[r²SCAN] Cu3Ga (space group #59): net spin moment = 0.00 μ_B/atom
[HSE06] B4HfO8 (space group #15): net spin moment = 0.00 μ_B/atom